Calculated properties

[LDA] Mg1 O3 Sn2 in Pmmn, neutral oxygen-site vacancy (2-fold site), relative to the pure elements, supercell of 24 atoms (remark: doubtful: it includes the strain energy of another functional's geometry): formation energy E_f = 5.0 eV
[LDA] Sc4NiCu2Ga in R-3m (remark: doubtful: it includes the strain energy of another functional's geometry): ΔHf = -0.4 eV per atom
[HSE06+D3] Hg1 Se1 in Pnma, two-dimensional (2D) nanosheet, number of layers: 2: electron effective mass m* = 0.23 mₑ
[PBEsol] Fe1 Hf6 Ni1 in I4/mmm: bulk modulus = 132 GPa
[r2SCAN] Sc10 Se8 Si1 Sn1 in P4/m: calculated band gap Eg = 0.0 eV
[HSE06] Fe5B2 in Cmmm, (100) surface, 4.3 Å film: net magnetization = 2.1 μB/atom
[EAM (force field)] Pt1 Ta8 (100) surface in I4/mmm, film thickness 19.2 Å: surface energy σ = 2.5 J/m2
[r2SCAN] MgSc3Ru2 in P4/mmm: lattice parameter a = 3.236 Å, length of lattice vector c = 10.84 Å